Calculated properties

With r²SCAN, we obtain for YInSc2AlGaN6 (C2, No. 5) a calculated band gap of 2.13 eV.
With PBE, we obtain for the (100) surface of HfTiGe2Si2 (C2) (6.6 Å film) a surface energy of 1.56 J/m².
Calculations on a two-dimensional crystal of PtPBr (P3m1, No. 156) (layer count 3) with PBE+D3(BJ) (remark: doubtful) yield an electron affinity of 4.65 eV.
With r²SCAN+D3(BJ), we obtain for Tl3Al3Se5Te (Cm, No. 8) an energy of formation of -0.55 eV per atom.
Calculations on the (100) surface of YCuCoP2 (I-4m2) (7.7 Å film) with PBEsol yield a work function of 3.98 eV.
Calculations on the (010) facet of In3AlGaN2As3 (Cm, No. 8) (3.9 Å thin film) with HSE03 yield a calculated smallest direct gap of 2.579 eV.
With PBEsol, we obtain for the (100) facet of ordered Sn0.5Ge0.5 (Pmna, No. 53) (H-capped slab of thickness 6.4 Å) an ionization potential of 4.63 eV.
Calculations on the (111) facet of alpha′-Ag3In (Pm-3m, No. 221) (7.2 Å thin film) with LDA (remark: doubtful) yield a density of states within about 0.2 eV of the Fermi level of 0.481 states/eV per atom.